Computed values

MACE-MPA-0 (machine-learned potential) predicts that Mn₆ZnGaN₂ (space group No. 225) has a G_Hill of 81.14 GPa, an E_VRH of 204.2 GPa, a highest Gamma-point phonon wavenumber of the calculated cell of 582.7 1/cm and an E_mix (ref. Mn₃GaN and Mn₃ZnN, both Pm3̄m) of -8.006 meV/atom. MACE-MPA-0 (machine-learned potential) gives HfMoC (space group No. 156) a G_Hill of 54.76 GPa, an E_VRH of 151.3 GPa, an elastic constant C11 of 362.0 GPa, an elastic constant C12 of 136.1 GPa, an elastic constant C13 of 136.7 GPa and an elastic constant C33 of 375.7 GPa. rVV10 predicts that SnGe₃I₈ (space group No. 166) has a G_Hill of 8.59 GPa, an E_VRH of 22.35 GPa, an elastic constant C11 of 35.77 GPa, an elastic constant C12 of 13.03 GPa, an elastic constant C13 of 11.28 GPa and an elastic constant C33 of 27.61 GPa. PET-OMat-S (machine-learned potential) predicts that Pt₃AuAg (space group No. 2) has a G_Hill of 39.49 GPa, an E_VRH of 110.2 GPa, a highest Gamma-point phonon wavenumber of the calculated cell of 183.3 1/cm and an E_mix (ref. Au₄Ag and Pt₄Ag, both C2/m) of 25.79 meV/atom. MACE-MPA-0 (machine-learned potential) gives TiNbGe4 (space group F222) a G_Hill of 103.3 GPa, an E_VRH of 254.0 GPa, a ν_VRH of 0.229, a polycrystalline longitudinal sound velocity of 6.327 km/s, a transverse acoustic velocity v_T in polycrystalline form of 3.750 km/s and a Debye temperature (elastic) of 488.2 K. PET-OMAD-S (machine-learned potential) predicts that CdZn₄S₅ (space group No. 119) has a G_Hill of 29.16 GPa, an E_VRH of 77.11 GPa, an elastic constant C11 of 119.2 GPa, an elastic constant C12 of 35.78 GPa, an elastic constant C13 of 60.56 GPa and an elastic constant C33 of 98.38 GPa. DFT-PBE predicts that GaAl₄N₅ (space group No. 12) has a G_Hill of 193.3 GPa and an E_VRH of 458.6 GPa. PET-OMat-S (machine-learned potential) gives Rh₂GeSi (space group No. 31) a G_Hill of 77.91 GPa and an E_VRH of 203.0 GPa. MACE-MPA-0+D3(BJ) (machine-learned potential) gives MgZn₅O₆ (space group No. 146) a G_Hill of 39.75 GPa, an E_VRH of 108.8 GPa, an elastic constant C11 of 197.7 GPa, an elastic constant C12 of 120.0 GPa, an elastic constant C13 of 102.4 GPa and an elastic constant C33 of 201.4 GPa. PET-OMat-S (machine-learned potential) predicts that Pt₂NiPdSi₄ (space group No. 6) has a G_Hill of 63.93 GPa, an E_VRH of 169.5 GPa, a highest Gamma-point phonon wavenumber of the calculated cell of 413.3 1/cm and an E_mix (ref. PtNiSi₂ and PtPdSi₂, both Pm) of 4.116 meV/atom. PET-OMAD-S (machine-learned potential) gives HfTiMo₂C₄ (space group No. 12) a G_Hill of 174.8 GPa, an E_VRH of 432.1 GPa, a ν_VRH of 0.236, a polycrystalline longitudinal sound velocity of 7.433 km/s, a transverse acoustic velocity v_T in polycrystalline form of 4.368 km/s and a Debye temperature (elastic) of 656.9 K. PET-MAD-S 1.6+D3(BJ) (machine-learned potential) predicts that In4Al3GaSb8 (space group I-4m2) has a G_Hill of 22.78 GPa, an E_VRH of 58.89 GPa, a highest Gamma-point phonon wavenumber of the calculated cell of 309.3 1/cm, an E_mix (ref. InAlSb₂ and InGaSb₂, both P4̄m2) of 0.810 meV/atom, a ν_VRH of 0.293 and an empirically estimated Vickers hardness of 3.440 GPa. SevenNet-l3i5 (machine-learned potential) predicts that ScZnAlO4 (space group R3m) has a G_Hill of 68.06 GPa, an E_VRH of 180.7 GPa, an elastic constant C11 of 266.0 GPa, an elastic constant C12 of 134.2 GPa, an elastic constant C13 of 120.0 GPa and an elastic constant C33 of 292.4 GPa. MACE-MPA-0 (machine-learned potential) predicts that Ca₄Hf₃ZrS₁₂ (space group No. 6) has a G_Hill of 26.39 GPa, an E_VRH of 68.04 GPa, a highest Gamma-point phonon wavenumber of the calculated cell of 338.5 1/cm, an E_mix (ref. CaZrS₃ and CaHfS₃, both Pnma) of 0.180 meV/atom, a ν_VRH of 0.289 and a polycrystalline longitudinal sound velocity of 4.463 km/s. SevenNet-0 (machine-learned potential) predicts that SnGeSi₆O₁₆ (space group No. 12) has a G_Hill of 160.0 GPa, an E_VRH of 400.8 GPa, a highest Gamma-point phonon wavenumber of the calculated cell of 894.8 1/cm and an E_mix (ref. GeSi₃O₈ and SnSi₃O₈, both P2/m) of 7.225 meV/atom. EAM (force field) gives Pt2Co2Cu11Ni (space group I4/mmm) a G_Hill of 58.31 GPa, an E_VRH of 155.3 GPa, a highest Gamma-point phonon wavenumber of the calculated cell of 290.2 1/cm, an E_mix (ref. PtCoNi₆ and PtCoCu₆, both P4/mmm) of 4.208 meV/atom, a ν_VRH of 0.331 and a polycrystalline longitudinal sound velocity of 4.520 km/s.